Calculated properties

We ran LC-ωPBE-D3(BJ)/SMD//B3LYP-D4 on the aqueous cleavage of the Si-O bond of Si(OH)2F-OH by two HF (with 3 extra water molecules treated explicitly, 1 mol L⁻¹ preassembled etchant, via an associative pathway) (remark: this method missed its lab check) and found that its free energy of the pre-reaction complex with respect to the isolated reactants at 25 °C is 20.4 kJ mol⁻¹, its free energy of activation from the separated reactants to the first transition state at 25 °C (Si–F bond formation with 4 hydrogen transfers) is 46.7 kJ mol⁻¹, its Gibbs energy of the addition intermediate at 25 °C measured from the isolated reactants is 17.9 kJ mol⁻¹, its G(TS2) − G(separated reactants) for the Si–O bond-breaking step at 25 °C is 32.5 kJ mol⁻¹ and its G(product complex) − G(separated reactants) at 25 °C is -2.1 kJ mol⁻¹. We ran DLPNO-CCSD(T)/CBS//B3LYP-D4 plus ωB97M-V/SMD solvation on acid-promoted Si-C bond cleavage of SiF3-CH2F by H3O⁺ in aqueous solution, a cluster model for as-deposited and plasma-treated low-k dielectrics (3 additional explicit H₂O, etchant at 1 mol L⁻¹, associative reaction path) (remark: this method missed its lab check; probably too high, as the hydronium must stay beside the bond) and found that its free energy of the pre-reaction complex with respect to the isolated reactants at 25 °C is 37.5 kJ mol⁻¹, its Gibbs free energy of the first intermediate (adduct) relative to the separated reactants at 25 °C is 48.8 kJ mol⁻¹, its free energy at 25 °C of the second activated complex (2 hydrogen transfers) relative to the sum of the individual reactant free energies is 64.3 kJ mol⁻¹, its ΔG(IM2) relative to isolated reactants (adduct, T = 25 °C) is 60.6 kJ mol⁻¹, its Gibbs energy of the third transition state relative to the separated reactants (Si-O forms, Si-C breaks and H transfer, 25 °C) is 184.7 kJ/mol and its G(product complex) − G(separated reactants) at 25 °C is -70.7 kJ mol⁻¹. We ran ωB97M-V/C-PCM//B3LYP-D4 on the Si-N bond-breaking step in wet etching of SiCN (modeled by the SiF3-NHCH3 cluster) by liquid water (+3 explicit H2O, pure H2O, associative) (remark: this method missed its lab check) and found that its free energy of the pre-reaction complex with respect to the isolated reactants at 25 °C is 28.1 kJ mol⁻¹, its Gibbs free energy of the first intermediate (adduct) relative to the separated reactants at 25 °C is 14.5 kJ mol⁻¹, its ΔG(IM2) relative to isolated reactants (adduct, T = 25 °C) is 27.4 kJ mol⁻¹, its relative free energy ΔG of the adduct INT3 at 25 °C with the separated reactants as reference is -54.0 kJ mol⁻¹, its Gibbs free energy change at 25 °C on going from the separated reactants to transition state 4 (breaking of the Si-N bond) is -7.1 kJ mol⁻¹ and its G(product complex) − G(separated reactants) at 25 °C is -94.0 kJ mol⁻¹. When the aqueous cleavage of the Si-O bond of SiF-O at a corner of the cube Si8O12, whose other corners bear H (a cluster model of SiO2) by HF with H3O⁺ (with 3 extra water molecules treated explicitly, 1 mol L⁻¹ preassembled etchant, via an associative pathway) is calculated with PBE0-D3(BJ)/SMD//B3LYP-D4 (remark: this method missed its lab check), the free energy of the pre-reaction complex with respect to the isolated reactants at 25 °C is 30.9 kJ mol⁻¹, the Gibbs free energy of the first transition state (Si-F bond formation and H transfer) relative to the separated reactants at 25 °C is 81.7 kJ mol⁻¹, the Gibbs energy of the addition intermediate at 25 °C measured from the isolated reactants is 70.2 kJ mol⁻¹, the free-energy change from the separated reactants to the second transition state (Si–O bond scission accompanied by hydrogen transfer) at 25 °C is 69.1 kJ mol⁻¹ and the G(product complex) − G(separated reactants) at 25 °C is 27.0 kJ mol⁻¹. When the Zn-Te bond-breaking step in wet etching of ZnTe (modeled by the Zn(OH)(H2O)2-TeH cluster) by liquid water (hydrolytic cleavage in neat water with 3 additional explicit waters) is calculated with r2SCAN-D4/SMD//B3LYP-D4 (remark: this method missed its lab check; includes the metal's uptake of water; the metal may hold too few waters), the free energy of the pre-reaction complex with respect to the isolated reactants at 25 °C is -16.9 kJ mol⁻¹ and the G(product complex) − G(separated reactants) at 25 °C is 23.7 kJ mol⁻¹. We ran ωB97M-V/C-PCM//B3LYP-D4 on the aqueous cleavage of the Si-O bond of the silicon oxynitride cluster model Si(NH2)3-OSiH3 by F⁻ with NH4⁺ (with 3 extra water molecules treated explicitly, 1 mol L⁻¹ preassembled etchant, via an associative pathway) (remark: this method missed its lab check) and found that its free energy of the pre-reaction complex with respect to the isolated reactants at 25 °C is 36.7 kJ mol⁻¹, its Gibbs free energy of the first transition state (Si-O bond formation and H transfer) relative to the separated reactants at 25 °C is 65.8 kJ mol⁻¹, its Gibbs free energy of the first intermediate (adduct) relative to the separated reactants at 25 °C is 7.0 kJ mol⁻¹, its free energy of the hydrogen-transfer transition state TS2 with respect to the isolated reactants at 25 °C is 21.9 kJ mol⁻¹, its ΔG(IM2) relative to isolated reactants (adduct, T = 25 °C) is -10.0 kJ mol⁻¹ and its ΔG‡ for Si-F bond formation via TS3 measured from the separated reactants at 25 °C is 29.0 kJ mol⁻¹. We ran r2SCAN-D4/SMD//B3LYP-D4 on the aqueous cleavage of the Ti-O bond of TiF3-OSi(OH)3 (a cluster model of a silicate of Ti) by HF2⁻ (3 further explicit waters, etchant at 1 mol/L, a path on which the metal first binds the new group) (remark: this method missed its lab check; includes the metal's uptake of water; the metal may hold too few waters; forms with a further bridge, which can be much lower, were left out) and found that its free energy of the pre-reaction complex with respect to the isolated reactants at 25 °C is -64.1 kJ mol⁻¹, its Gibbs free energy of the first transition state (Ti-F bond formation and H transfer) relative to the separated reactants at 25 °C is -33.7 kJ mol⁻¹, its free energy of intermediate 1 (bond not yet cleaved, new ligand other than water bound to the metal) at 25 °C with respect to the separated reactants is -83.2 kJ mol⁻¹, its ΔG of TS2 vs. separated reactants (Ti–F formation, 25 °C) is -56.5 kJ mol⁻¹, its ΔG(IM2) relative to isolated reactants (bond unbroken, new metal-bound group other than H₂O, T = 25 °C) is -80.5 kJ mol⁻¹ and its ΔG of INT3 vs. separated reactants (bond intact, new ligand other than H2O on the metal, 25 °C) is -97.3 kJ mol⁻¹. When the aqueous cleavage of the Si-Si bond of SiH(SiH3)(OH)-SiH3 (a cluster model of silicon) by OH⁻ with N(CH3)4⁺ (3 further explicit waters, etchant at 1 mol/L, its parts already together, associative path) is calculated with r2SCAN-D4/SMD//B3LYP-D4 (remark: this method missed its lab check), the free energy of the pre-reaction complex with respect to the isolated reactants at 25 °C is -23.4 kJ mol⁻¹, the Gibbs free energy of the first transition state (Si-O bond formation and H transfer) relative to the separated reactants at 25 °C is 32.0 kJ mol⁻¹, the Gibbs free energy of the first intermediate (adduct) relative to the separated reactants at 25 °C is 13.0 kJ mol⁻¹, the free energy of the second transition state (Si–Si bond breaking) with respect to the isolated reactants at 25 °C is 16.0 kJ mol⁻¹, the Gibbs free energy of the second intermediate (bond cleaved, new group on the central atom) relative to the separated reactants at 25 °C is -10.8 kJ mol⁻¹ and the Gibbs free energy of TS3 (H transfer) relative to the separated reactants at 25 °C is -18.6 kJ mol⁻¹.